Calculated properties

- KMgRhCl<sub>6</sub> (space group P312): r2SCAN+rVV10 mean atomic volume 25.8 Å³/atom
- Tl<sub>2</sub>CuBr<sub>4</sub> (space group P4/mmm): r2SCAN+rVV10 shifted to the HSE06 gap refractive index perpendicular to the c axis at 589 nm 1.37, refractive index n<sub>c</sub> at 589 nm 2.01